Simulation summary

* V_O defect in the interface region of a-Al<sub>2</sub>O<sub>3</sub> on a-InGaZnO<sub>4</sub>, with the Fermi level at the a-InGaZnO<sub>4</sub> VBM and O<sub>2</sub> molecules as reference state, 0.6 Å into a-Al<sub>2</sub>O<sub>3</sub> from interface 1, 3 aluminum neighbors: HISS (remark: one site in one model; not converged with the cell's size; a lower structure may be missing; not checked against measurements) defect formation energy in charge state +2 -3.08 eV
* Ta (No. 229), Li_Ta at the (112) CTB, after shear displacement parallel to the boundary plane, starting from the ideal structure: r2SCAN Bader charge on Li at the site closest to the fault plane 0.82 e, d<sub>NN</sub>(Li), site closest to fault plane 2.813 Å, lithium Bader net charge away from the fault (bulk-like site) 0.82 e, nearest-neighbor distance of Li far from the fault 2.843 Å, V<sub>rel</sub> (far from the fault) -3.0 Å^3